DFT results

When Fe2Co2Al3Si (space group #123) (+1% axial strain in the [001] direction) is calculated with DFT (PBEsol), the a-axis lattice constant is 2.804 Å, the cell parameter along the c axis is 11.34 Å, the ρ_calc is 6.302 g/cm³, the avg. NN distance r_NN is 2.402 Å, the distance from iron to the closest atom in its first coordination shell is 2.417 Å and the maximum distance from Fe to its first-shell neighbors is 2.459 Å.
We ran r2SCAN+D3(BJ) on C28H14O6 (space group #14) (at p = 8 GPa) and found that its a-axis lattice constant is 6.175 Å, its b is 7.274 Å, its cell parameter along the c axis is 16.61 Å, its ρ_calc is 2.026 g/cm³, its avg. NN distance r_NN is 1.174 Å and its distance from carbon to the closest atom in its first coordination shell is 1.071 Å.
When Pd5Bi (space group #67) is calculated with DFT (r2SCAN), the a-axis lattice constant is 5.732 Å, the b is 7.895 Å, the cell parameter along the c axis is 8.686 Å, the ρ_calc is 12.52 g/cm³ and the avg. NN distance r_NN is 2.805 Å.
When MnPd3Cu4 (space group #71) is calculated with DFT (r2SCAN), the a-axis lattice constant is 3.677 Å, the b is 3.853 Å, the cell parameter along the c axis is 14.98 Å, the ρ_calc is 9.835 g/cm³ and the avg. NN distance r_NN is 2.572 Å.
When Pd3Au8 (space group #12) is calculated with DFT (r2SCAN), the a-axis lattice constant is 9.045 Å, the b is 4.077 Å, the cell parameter along the c axis is 10.39 Å, the ρ_calc is 17.04 g/cm³, the avg. NN distance r_NN is 2.858 Å and the cell angle beta (conventional cell) is 105.4 degrees.
When ordered In2Se0.5S0.5 (space group #38) (+0.5% biaxial strain parallel to (001)) is calculated with DFT (r2SCAN), the a-axis lattice constant is 6.059 Å, the b is 4.058 Å, the cell parameter along the c axis is 12.69 Å, the ρ_calc is 6.072 g/cm³, the avg. NN distance r_NN is 2.826 Å and the distance from indium to the closest atom in its first coordination shell is 2.784 Å.
When Mg2ScPd9 (space group #166) (at p = 16 GPa) is calculated with DFT (r2SCAN), the a-axis lattice constant is 5.016 Å, the cell parameter along the c axis is 25.61 Å, the ρ_calc is 9.386 g/cm³, the avg. NN distance r_NN is 2.615 Å, the distance from scandium to the closest atom in its first coordination shell is 2.896 Å and the maximum distance from Sc to its first-shell neighbors is 2.896 Å.
We ran DFT (r2SCAN) on Al7P2As3Bi2 (space group #160) (+1.6% biaxial strain parallel to (0001)) and found that its a-axis lattice constant is 4.162 Å, its cell parameter along the c axis is 70.20 Å, its ρ_calc is 4.227 g/cm³, its avg. NN distance r_NN is 2.478 Å, its distance from phosphorus to the closest atom in its first coordination shell is 2.369 Å and its maximum distance from P to its first-shell neighbors is 2.495 Å.